CsClI6 [R-3m] by DFT-r2SCAN -> K_0 9 GPa
ordered AgGa0.5Al0.5S2 [I-4] by DFT-PBEsol -> K_0 74 GPa